Simulation summary

Crystal; Case; Functional; Remark; Log10 of the net rate per site in s⁻¹, ignoring competing reactions (150 °C); Log10 of the net rate per site in s⁻¹, ignoring competing reactions (250 °C); Log10 of the net rate per site in s⁻¹, ignoring competing reactions (350 °C)
W (110), bare; "reaction Hf(NMe2)4 → C8H23HfN4* + H* (by C-H scission; Hf(NMe2)4 = tetrakis(dimethylamido)hafnium) at a full inhibitor layer of phenylphosphonic acid (bound by PhPO3H2 → PC6H6O3* + ½ H2; 2.0 per nm²), 1.48 nm² cell, gas at 10 Pa"; transition-state theory on r2SCAN+rVV10; "not checked against measurements; an unconfirmed saddle; assumes that the H is carried off; other bonds change too; the true top may be higher; with estimated vibrations"; 4.1; 4.0; 3.0
Ru (0001), bare; "reaction Ru(tmm)(CO)3 → Ru(tmm)(CO)2* + CO* (Ru(tmm)(CO)3 = tricarbonyl(trimethylenemethane)ruthenium) at a full inhibitor layer of (tert-butyl)(dimethylamino)dimethylsilane (bound by SiMe2(tBu)(NMe2) → SiC8H20N* + ½ H2; 1.9 per nm²), 1.57 nm² cell, gas at 10 Pa"; transition-state theory on optB88-vdW//r2SCAN+rVV10; "not checked against measurements; from a constrained structure, not a true saddle; the inhibitors move aside, over an unknown barrier; the rate leaves out the wait in a deeper state, so may be far too fast; the top may be a constrained point on the way into the layer; with estimated vibrations"; -9.8; -8.2; -7.1